When CO2 adsorbed on Ru(10-15) is calculated with rev-vdW-DF2, the d_min(O–Ru), adsorbate O to surface Ru is 2.13 Å, the d_min(C–Ru), adsorbate C to surface Ru is 2.08 Å and the longest O-C bond length in the adsorbate is 1.34 Å.
We ran BEEF-vdW on rev-vdW-DF2 geometries on an ordered monolayer of the phosphonic acid C6H7O3P (R-PO(OH)2 → RPO3H* + ½ H2, R = phenyl) on clean copper (111) surface (remark: this kind of calculation missed its lab check) and found that its molecular areal density of lowest energy per molecule (candidates 3.64, 4.55 and 5.21) is 3.64 molecules/nm².
When the reaction [C4H10O3P]* + Mo(PhEt)2 → [C4H10O3P]Mo(PhEt)* + PhEt (Mo(PhEt)2 = bis(ethylbenzene)molybdenum) at a full inhibitor layer of butylphosphonic acid (bound by BuPO3H2 → PC4H10O3* + ½ H2; 5.6 per nm²), less one molecule per cell, on TiN(100) (clean surface) (1.78 nm² cell, gas at 10 Pa) is calculated with transition-state theory on optB88-vdW//r2SCAN+rVV10 (remark: not checked against measurements; from a constrained structure, not a true saddle; its electronic state is in doubt; the final products' energy is unknown; with estimated vibrations), the log10(r_net / s⁻¹) per site at 150 °C, competing reactions neglected is -57.6, the log10(r_net / s⁻¹) per site at 250 °C, competing reactions neglected is -47.0 and the log10(r_net / s⁻¹) per site at 350 °C, competing reactions neglected is -39.7.
We ran r²SCAN on an O atom (bonded to 3 In and 1 Ga at 1.83 to 2.33 Å) in amorphous In-Ga-Zn oxide (In:Ga:Zn = 3:1:1) (defect-free, quenched sample 4) (remark: such values missed their lab check; a learned potential made the glass) and found that its ¹⁷O quadrupolar coupling constant C_Q is -2.93 MHz and its asymmetry parameter of the nuclear quadrupole interaction is 0.62.
We ran transition-state theory on HSE06-D3(BJ)//r2SCAN+rVV10 on H2 adsorbed on a full inhibitor layer of (dimethylamino)trimethylsilane (bound by SiMe3(NMe2) + H* → SiC3H9* + C2H7N; 0.7 per nm²) on methyl-functionalized amorphous SiO2 (model of SiOCH) with 2.8 Si-CH3/nm² and 1.4 OH/nm² (1.45 nm² cell, gas at 10 Pa) (remark: r2SCAN+rVV10 missed its lab check on layers' densities and losses; one patch of a glass that a learned potential made; the slab may have a lower form) and found that its log10 of the equilibrium fractional coverage of the molecular (non-dissociated) precursor state at 250 °C, ignoring its reactions is -6.5.
When bis(ethylcyclopentadienyl)ruthenium adsorbed on a full inhibitor layer of ethanol (bound by EtOH → C2H5O* + ½ H2; 5.9 per nm²), less one molecule per cell, on pristine Mo(110) (1.54 nm² cell) is calculated with optB88-vdW//r2SCAN+rVV10 (remark: not checked against measurements; the reference layer relaxed to a lower form), the adsorption energy for molecular (undissociated) adsorption, negative if favourable is -0.81 eV.
When hydrogen substituting for oxygen (H_O) in amorphous InGaZnO4 generated with a cooling rate of 270 K/ps (mean over 4 sites with 1 In + 1 Ga + 2 Zn around the site) is calculated with HSE06 (remark: a learned potential made the glass; not checked against measurements; in r2SCAN it would probably ionise first at some sites), the lowest barrier for a single H hop between metal atoms, charge state +1 is 1.38 eV.
When neutral V(Co) in CoSi2 in Fm-3m is calculated with optB86b-vdW on r2SCAN geometries (remark: not checked against measurements), the formation energy referenced to bulk Co is 2.11 eV.
When the Ne + Tc system (two neutral atoms in free space) (lowest electronic state found, classical scattering by the repulsive part of the potential, by centre-of-mass energy) is calculated with scalar-relativistic ωB97M-V (remark: not checked against measurements), the transport cross section at 100 eV is 3.12 Å², the transport cross section at 300 eV is 1.78 Å², the transport cross section at 1000 eV is 0.908 Å² and the transport cross section at 3000 eV is 0.424 Å².
We ran r2SCAN+rVV10 + SOC on a vacancy of Sb beside a vacancy of Sb in free-standing monolayer antimonene (buckled honeycomb) (remark: such values missed their lab check) and found that its trap level Et − Ev (0/−) is 1.15 eV, its trap depth Ec − Et (0/−) is 0.09 eV and its defect level ε(0/-1) with respect to the vacuum level is -3.66 eV.
We ran HSE06 on r2SCAN geometries on an O atom (bonded to 1 In, 1 Ga and 1 Zn; 3.26 Å from the defect) at an O vacancy (charge 0; the missing O was bonded to 1 In, 1 Ga and 2 Zn; nearest metals Zn at 1.5 Å, Ga at 1.7 Å, In at 1.9 Å, Zn at 2.6 Å and Zn at 3.6 Å) in amorphous In-Ga-Zn oxide (In:Ga:Zn = 2:1:2) (remark: such values missed their lab check; a learned potential made the glass) and found that its ¹⁷O quadrupolar coupling constant C_Q is 3.45 MHz.
We ran PBEsol + defect scattering theory on V(W) in W5Si3 in I4/mcm (the 4b W site) (remark: not checked against measurements; spin-orbit coupling would change it) and found that its Tr(Δρ0)/(3c) (c → 0) is 45.5 μΩ cm per at.%.
When gaseous Ge(OEt)3 (name: triethoxogermanium) is calculated with ωB97M-V//ωB97X-D3(BJ), the weight of O-centered 2p orbitals in the vertical-ionization hole orbital is 39 %, the weight of Ge-centered 4s orbitals in the vertical-ionization hole orbital is 25 %, the weight of Ge-centered 4p orbitals in the vertical-ionization hole orbital is 24 %, the share of the vertical-ionization hole orbital not accounted for by the isolated atoms' occupied shells is 4 % and the r_rms (ionized orbital, vertical ionization) is 1.9 Å.
We ran r²SCAN on Ti-vacancy-assisted migration of Ti-site Ge in C54-TiSi2 (path: the lowest for long-range travel along one line) (remark: not checked against measurements) and found that its diffusion barrier is 3.22 eV.
We ran transition-state theory on rev-vdW-DF2//r2SCAN+rVV10 on the reaction SiCl2(g) + H* → SiHCl2* (insertion in a surface bond) at a surface Si atom on unrelaxed (coherent) Si0.5Ge0.5(001)-(2×1) layer with the in-plane lattice of Si, −2.0% strain, H-terminated surface (2.36 nm² cell) (remark: not checked against measurements; one random arrangement of the alloy) and found that its base-10 logarithm of the per-site rate (s⁻¹, per free site) of barrier crossing from the gas at 1 Torr and 400 °C is 0.0, its base-10 logarithm of the per-site rate (s⁻¹, per free site) of barrier crossing from the gas at 1 Torr and 600 °C is 0.4, its base-10 logarithm of the per-site rate (s⁻¹, per free site) of barrier crossing from the gas at 1 Torr and 800 °C is 0.6, its base-10 logarithm of the per-site rate (s⁻¹, per free site) of barrier crossing from the gas at 1 Torr and 1000 °C is 0.8, its lg(k/s⁻¹), adsorbed state → TS, at 400 °C is 7.3 and its lg(k/s⁻¹), adsorbed state → TS, at 600 °C is 8.4.
When gaseous GaMe2(SH) (name: dimethyl(sulfanyl)gallium) is calculated with binary-encounter-Bethe (BEB) theory on Hartree-Fock orbitals with an ωB97M-V threshold (remark: not checked against measurements), the total electron ionization (EI) cross-section maximum is 12.8 Å² and the electron energy E_max at peak ionization cross section is 70 eV.